Computed values

Q: What does r2SCAN give for tetragonal TiH₂ (#136)?
A: The density is 3.384 g/cm³, the mean distance to the nearest neighbour is 1.816 Å, the lattice constant a is 4.023 Å, the lattice constant c is 3.025 Å and the shortest distance from Ti to another atom is 1.816 Å.
Experiment gives TiH2 (phase not stated) a density of 3.91 g/cm³ (293 K).

Task: estimate the PBEsol result for CdHgS2 (P3m1).
Answer: density 6.220 g/cm³, mean distance to the nearest neighbour 2.534 Å, lattice constant a 4.150 Å, lattice constant c 6.751 Å and mean distance from the Hg site to its 4 nearest neighbours 2.546 Å

Q: What does PBEsol give for beta1-AlCu₃ (biaxially strained by +1.6% in the (001) plane)?
A: The density is 7.527 g/cm³, the mean distance to the nearest neighbour is 2.499 Å, the shortest distance from Cu to its first shell of neighbours is 2.499 Å, the longest distance from Cu to its first shell of neighbours is 2.499 Å and the strain normal to the (001) plane is -3.042 %.

Q: What does PBEsol give for cubic V (#229) (biaxially strained by +0.5% in the (001) plane)?
A: The density is 6.501 g/cm³, the mean distance to the nearest neighbour is 2.566 Å, the shortest distance from V to its first shell of neighbours is 2.566 Å, the longest distance from V to its first shell of neighbours is 2.566 Å and the strain normal to the (001) plane is -0.573 %.
In the lab, unstrained V (bc cubic, Im-3m) shows a density of 6 g/cm³ (293 K).

Q: What does PBEsol give for SiGe3O8 (Immm)?
A: The density is 5.728 g/cm³, the mean distance to the nearest neighbour is 1.831 Å, the lattice constant a is 5.670 Å, the lattice constant b is 6.174 Å, the lattice constant c is 6.194 Å and the mean distance from Ge to its 6 nearest neighbours is 1.889 Å.

Task: estimate the PBEsol result for trigonal AlCuIr₂ (#156).
Answer: density 14.63 g/cm³, mean distance to the nearest neighbour 2.579 Å, lattice constant a 2.724 Å, lattice constant c 8.388 Å and mean distance from the Ir site to its 12 nearest neighbours 2.694 Å

Q: What does PBEsol give for cubic Ga₂Li (#225)?
A: The density is 4.824 g/cm³, the mean distance to the nearest neighbour is 2.539 Å, the lattice constant a is 5.863 Å and the mean distance from the Li site to its 8 nearest neighbours is 2.539 Å.

Q: What does PBEsol give for β′-ZnCu?
A: The density is 8.690 g/cm³, the mean distance to the nearest neighbour is 2.520 Å, the lattice constant a is 2.910 Å and the mean distance from the Cu site to its 8 nearest neighbours is 2.520 Å.
Experiment gives it a density of 8.32 g/cm³ (zhanghengite, calculated from X-ray cell) and a = 2.945 Å (CsCl type).

Task: estimate the PBEsol result for β-tin Si (I41/amd).
Answer: density 3.106 g/cm³, mean distance to the nearest neighbour 2.488 Å, lattice constant a 4.802 Å, lattice constant c 2.605 Å and mean distance from the Si site to its 6 nearest neighbours 2.527 Å
When Si (cubic, Fd-3m) is measured, the density is 2300 kg/m³, or 2.3 g/cm³.

Q: What does PBEsol give for trigonal NbTiGe (#156)?
A: The density is 6.966 g/cm³, the mean distance to the nearest neighbour is 2.724 Å, the lattice constant a is 3.029 Å, the lattice constant c is 6.404 Å and the mean distance from the Ge site to its 6 nearest neighbours is 2.727 Å.

Q: What does r2SCAN give for orthorhombic OsP₂ (#71)?
A: The density is 9.229 g/cm³, the mean distance to the nearest neighbour is 2.443 Å, the lattice constant a is 3.919 Å, the lattice constant b is 4.100 Å, the lattice constant c is 5.647 Å and the mean distance from the P site to its 3 nearest neighbours is 2.449 Å.
In the lab, OsP2 (Pnnm) shows a density of 9.541 g/cm³ (x-ray).

Task: estimate the PBEsol result for GaCl3 (R-3c).
Answer: density 3.509 g/cm³, mean distance to the nearest neighbour 2.381 Å, lattice constant a 5.978 Å, lattice constant c 16.15 Å and mean distance from the Cl site to its 2 nearest neighbours 2.381 Å
In the lab, GaCl3 (phase not stated) shows a density of 2.47 g/cm³ (solid).